compound	symmetry	functional	formation enthalpy [eV atom⁻¹]
NaTiCl4	P21/c	r2SCAN+U	-1.94
MoIBr₃	P2/m, No. 10	r2SCAN+rVV10	-0.57
Li2CaPb	Fm-3m	DFT (r2SCAN)	-0.52
Ti₃O₂	Amm2, No. 38	DFT (r2SCAN)	-2.26